First-principles data

C-type Dy2O3, Se on the O site (Se(O))
functional: r2SCAN meta-GGA
d_min(Se–O), q = +1: 2.42 angstrom
off-center distance of the Se dopant, charge state +1: 0.82 angstrom
d_min(Se–Dy), q = 0: 2.56 angstrom
off-center distance of the Se dopant, charge state 0: 0.52 angstrom
d_min(Se–Dy), q = -1: 2.56 angstrom
off-center distance of the Se dopant, charge state -1: 0.51 angstrom